α-quartz silicon(IV) oxide, Fᵢ-Hᵢ pair, charge +1, spin 1/2, about C1 symmetry, nucleus: O with 2 Si at 1.60 to 1.63 Å, 2.45 Å from the atom with the most spin / r2SCAN on HSE06 geometries (remark: HSE06, which gave the structure, may spread the hole too far) / e²qQ/h for ¹⁷O: -4.66 MHz / net spin within the atom's Voronoi cell: 0.079 electrons
gas-phase dissociative ionization e⁻ + CoCl2(PMe3) → CoCl(PMe3) + Cl⁺ + 2 e⁻ / PBE0-D3(BJ)//ωB97X-D3(BJ) (remark: not checked against measurements) / thermodynamic threshold energy at 0 K: 16.62 eV
Cu + Os system (two neutral atoms in free space), in the lowest electronic state located / scalar-relativistic r2SCAN / E_HOMO at R = 0.35 Å: -5.57 eV / E_HOMO at R = 0.4 Å: -5.43 eV / E_HOMO at R = 0.45 Å: -5.46 eV / E_HOMO at R = 0.5 Å: -5.42 eV / E_HOMO at R = 0.6 Å: -4.95 eV / E_HOMO at R = 0.7 Å: -4.36 eV
gas-phase reaction InMe2(NiPr2) → InMe2 + NiPr2 / PBE0-D3(BJ) (remark: not checked against measurements) / bond strength as the dissociation enthalpy at T = 298 K: 244.9 kJ/mol / molar reaction entropy Δ_rS_m at 298 K and 1 bar: 198 J/(mol K)
dissociative attachment of a free electron to TaHCl₂ (gas phase, products TaCl₂⁻ and H) / PBE0-D3(BJ)//ωB97X-D3(BJ) (remark: not checked against measurements; a ground state's spin is unsure) / thermodynamic threshold energy at 0 K: 1.63 eV
low-density amorphous InGaZnO₄ (4.75 g/cm³), Zn atom (bonded to 4 O at 1.92 to 2.04 Å), non-defective cell, melt-quench realization 5 / r2SCAN meta-GGA (remark: such values missed their lab check; a learned potential made the glass) / ⁶⁷Zn quadrupole coupling constant (C_Q): 30.3 MHz / asymmetry ηQ of the quadrupole coupling tensor: 0.62
reaction HCl + In(OH)₂(NHInF(OH)(H₂O))(H₂O) → In(OH)₂(NH₂)(H₂O) + InFCl(OH)(H₂O) in water, undissociated solutes at 1 mol L⁻¹ in pure water, no explicit solvent molecules / PBE0-D3(BJ)/SMD//B3LYP-D4 (remark: checked against only a few measurements) / Gibbs free energy change for the reaction at 25 °C: -75.7 kJ/mol
breaking of the Si-N bond by OH⁻(aq) in SiN_x modeled as the cluster Si(NHSiH₃)₃-NH₂, extra explicit waters: 3, etchant: 1 M, mechanism: associative / PBE0-D3(BJ)/SMD//B3LYP-D4 (remark: this method missed its lab check; in ωB97M-V/SMD it lies below a neighboring minimum, so is no barrier from that side) / Gibbs energy ΔG at 25 °C of transition state 3 (silicon–nitrogen bond cleavage accompanied by hydrogen transfer) referenced to infinitely separated reactants: 14.0 kJ/mol
β-trisilicon tetranitride in P6₃/m, No. 176, Li_Si center / HSE06 hybrid DFT (remark: the carriers may be the host's own; a charge may not be stable; the host's gap may be too narrow) / (+3/0) defect level above the top of the valence band: 0.40 eV / (+3/0) defect level below the bottom of the conduction band: 5.36 eV
amorphous In-Ga-Zn-O (In:Ga:Zn = 1:3:2), In atom (neighbours O at 2.05, 2.11, 2.13 and 2.29 Å; nearest metal Ga at 2.90 Å; 4.99 Å from the defect) with the most spin in its sphere at an O vacancy (charge +1; the missing O was bonded to 2 Ga and 1 Zn; nearest metals Zn at 2.0 Å, Ga at 2.3 Å, Ga at 2.4 Å, Ga at 3.0 Å and In at 3.4 Å) / r2SCAN meta-GGA (remark: not checked against measurements; a learned potential made the glass; this method's Ga and In couplings were 30 to 70% too small in two measured radicals; the isotropic part lacks core polarization; this form is never the stable one in HSE06) / isotropic ¹¹⁵In HFCC: 2488 MHz / smallest-magnitude eigenvalue of the In-115 hyperfine matrix: 2432 MHz / intermediate-magnitude principal value of the ¹¹⁵In hyperfine tensor: 2440 MHz / principal value of A(¹¹⁵In) with the largest magnitude: 2594 MHz
the reaction CHOH* → COH* + H* on Pt(111) / RPBE//rev-vdW-DF2 / activation energy from the adsorbed reactant: 0.57 eV
the gas-phase dissociative electron attachment e⁻ + WCp2 → WCp⁻ + Cp / PBE0-D3(BJ)//ωB97X-D3(BJ) (remark: not checked against measurements; a ground state's spin is unsure) / thermodynamic threshold energy at 0 K: 5.15 eV
an extra Ga atom in amorphous sp²-bonded BN, Fermi level at mid-gap / r2SCAN meta-GGA (remark: not checked against measurements; the glass is a bond-switching model) / stable charge state q: 1 e
gaseous Hthd⁻, doublet, anion of: 2,2,6,6-tetramethyl-3,5-heptanedione (enol) / ωB97X-D3(BJ) (remark: more diffuse functions might bind the anion more; the ion is at best metastable) / least positive Hirshfeld (stockholder) charge carried by any one CH₃ group: -0.03 e / highest q_Hirshfeld among the CH₃ groups: -0.01 e / min. Hirshfeld charge, single C atom (no C–H bond): -0.08 e / max. Hirshfeld charge per C atom bearing no H: -0.02 e / Hirshfeld charge of the OH group: -0.13 e / Hirshfeld charge of the CH group: -0.15 e
TiAl (titanium monoaluminide) in P4/mmm, No. 123, free-standing (111) nanofilm (thickness 0.92 nm), hkl in the 4-atom cell basis, number of atomic layers = 4 / r2SCAN meta-GGA (remark: magnetic here, unlike the bulk, perhaps spuriously; functionals differ widely on its moments) / N(EF): 0.613 states/(eV atom)
CH₃CHOH(ads) on F-precovered Mo(110) with an F areal density of 10.7 × 10^14 cm⁻², slab cell with a surface area of 1.12 nm² / rev-vdW-DF2 (remark: the layer rearranges into a higher form than its reference, and a lower one may exist; the layer has a lower arrangement that the search missed) / adsorbate O–H bond length: 0.98 Å
Si segregated at the Σ7 (321)[1̄11] symmetric tilt grain boundary in fcc Rh, solute concentration at the boundary of 1 atom/0.81 nm² / GGA-PBEsol (remark: only its sign in r2SCAN was checked against measurements) / Rice-Wang change in work of separation per solute atom, solute at its most stable site on either fracture surface (negative if embrittling): -0.32 eV
H-covered Si(001)-2×1, reaction Si2H6(g) + H* → Si2H5* + H2(g) (exchange with a surface group; the molecule's Si atom gives one of its own H atoms to the leaving group, and takes the surface's) at a surface Ge atom next to Ge, in-plane supercell area 2.36 nm² / HSE06-D3(BJ)//r2SCAN+rVV10 (remark: not checked against measurements) / forward reaction barrier from the adsorbed state: 2.25 eV / saddle-point energy relative to the separated reactants: 1.72 eV / ΔE‡_rev (adsorbed products): 2.41 eV / Ea,overall incl. desorption (largest energy increase from any state to a later one): 2.25 eV
gas-phase reaction TaF4(OEt) → TaF4(OH) + C2H4 / PBE0-D3(BJ) (remark: not checked against measurements) / enthalpy change of the reaction at 298 K: 85.6 kJ/mol / molar reaction entropy Δ_rS_m at 298 K and 1 bar: 149 J/(mol K)
cleavage of the WOS–O bond in gas-phase WO₂S / CCSD(T)//ωB97X-D3(BJ) (remark: not checked against measurements; a ground state's spin is unsure) / bond dissociation energy D_0: 6.42 eV
Al₃Sc (scandium trialuminide) in Pm3̄m, No. 221, Ga_Al center, chemical-potential range limited by precipitation of the pure elements or by vacancies forming spontaneously, without other compounds as competing phases / RPBE on r2SCAN geometries (remark: not checked against measurements) / Ga impurity formation energy in the Al-rich limit, referenced to bulk Ga: -0.03 eV / Ga impurity formation energy in the Sc-rich limit, referenced to bulk Ga: -0.61 eV
α-AlF3(11-20), reaction Al* + 3 F* + CO(g) → Al vacancy + AlF3(CO)(g) at a top Al atom (originally bonded to 5 F), 1.39 nm² cell / rev-vdW-DF2//r2SCAN+rVV10 (remark: not checked against measurements) / overall reaction energy, normalised to the number of atoms removed: 2.88 eV
Mg₂Ru₅B₄ in Pbam, No. 55, r2SCAN-relaxed structure, c < a < b / LAK / mean Fermi velocity vF: 3.65 ×10⁵ m/s
the gas-phase reaction C6H5NH2 + Si(O)(OSiH3)2 → Si(OH)(OSiH3)2(NHC6H5), second reactant: a molecular model of a silanone, which is an Si=O; surface modeled: silica / ωB97X-D3(BJ) / hydrogen–nitrogen distance across the broken bond in the product: 3.50 Å / product Mayer bond order for the broken hydrogen–nitrogen bond: 0.00 / length of the newly formed H–O bond in the product: 0.96 Å / Mayer bond order (MBO) of the newly formed H–O bond in the product: 0.93 / length of the newly formed Si–N bond in the product: 1.71 Å / Mayer bond order (MBO) of the newly formed Si–N bond in the product: 1.16
SiICH₂CHCH₂(ads) → SiCH₂CHCH₂(ads) + I(ads) on Si-terminated PtSi(011) (axes b < a < c) / rev-vdW-DF2 / Si–I distance in the transition state, breaking bond: 3.04 Å / magnitude of the imaginary vibrational wavenumber at the saddle point, slab kept rigid: 53 cm⁻¹ / net adsorbate charge at the transition state from Bader analysis: -0.88 e / E_ZPE(TS) − E_ZPE(IS): -0.03 eV
InGaZnO₄ (space group R3m) with 6.25% Al substitution on the Ga sublattice (7.7×10²⁰ cm⁻³), crystal with separate Ga and Zn layers, neutral dopants in a periodic supercell, undoped r2SCAN lattice parameters, without SOC / LAK on r2SCAN geometries (remark: the same calculation in HSE06 missed its lab check) / computed dopant-induced band-gap change ΔEg between host-derived band edges: 0.031 eV
monoclinic HfO₂, space group P21/c, doped with scandium (12.5% of cation sites) and containing 3.12% compensating oxygen vacancies, on a (111) polar-phase template at +2% epitaxial strain, in its own energetically favored orientation, one Hf₂₈Sc₄O₆₂ quasirandom configuration / DFT-LDA (remark: not checked against measurements) / computed band-gap energy (counting any defect levels): 3.52 eV
bare (0001) face of ruthenium, tricarbonyl(2,3-dimethylbutadiene)ruthenium adsorbed on a full inhibitor layer of pyridine (bound by pyridine → pyridine*; 2.5 per nm²), in-plane cell area 1.57 nm² / optB88-vdW//r2SCAN+rVV10 (remark: not checked against measurements; it binds more strongly between the inhibitors) / molecular adsorption energy (negative if bound): -0.83 eV
a-In-Zn-O (cation ratio In:Zn = 1:3), O vacancy (charge +1; the missing O was bonded to 2 In and 2 Zn; nearest metals Zn at 1.8 Å, In at 2.1 Å, Zn at 2.2 Å, In at 2.9 Å and Zn at 3.0 Å) / r2SCAN meta-GGA (remark: not checked against measurements; a learned potential made the glass; it may ionize in a larger cell; this form is never the stable one in HSE06) / standard deviation of the full EPR spectrum due to In, Ga and H hyperfine splittings: 117.0 mT / overall ESR hyperfine broadening from In, Ga and H nuclei (standard deviation σ, single dominant nucleus excluded): 8.9 mT / spin participation ratio (as a fraction of a cell of about 150 atoms): 0.084
Si(110), with one F on each top Si atom, etch step (*Si)SiF3 → *SiF + SiF2(g) (SiF2 leaving; once the site has reacted with 2 F2), 1.25 nm² cell / HSE06-D3(BJ)//r2SCAN+rVV10 (remark: its k-points omit Γ, so the gap may be too wide) / computed E_gap (thin slab, incl. surface states, before reaction): 2.46 eV / E_HOMO − E_vac of the slab before reaction: -7.43 eV / lowest unoccupied orbital energy of the initial slab on the absolute vacuum scale: -4.97 eV / computed E_gap (thin slab, incl. surface states, TS): 2.39 eV
MoI₄* + SiCl₃* -> MoI₃* + SiCl₃I* on Si-terminated tetragonal MoSi₂ (112) / optB88-vdW//rev-vdW-DF2 (remark: this method puts whole depositions too far uphill) / ΔEr (each adsorbed species calculated separately): -0.20 eV
hexagonal germanium(IV) oxide, Ru_Ge center / DD-RSH-CAM (remark: less sure for a partly filled d or f shell; the host's gap may be too wide) / (+2/+1) defect level above the top of the valence band: 2.79 eV / (+2/+1) defect level below the bottom of the conduction band: 5.87 eV / (+1/0) defect level above the top of the valence band: 4.02 eV / donor ionization energy (+1/0): 4.64 eV / acceptor ionization energy (0/-1): 6.23 eV / (0/-1) defect level below the bottom of the conduction band: 2.43 eV